Computed values

CaCNSb (space group R3m, #160), pressure: 0.5 GPa; MACE-MPA-0 (machine-learned potential) (remark: without LO-TO splitting); highest zone-center phonon: 1775 cm⁻¹
BaB6 (barium hexaboride) (space group Pm-3m, #221), +3% biaxial strain parallel to (111); PBEsol (remark: without LO-TO splitting); highest zone-center phonon: 1056 cm⁻¹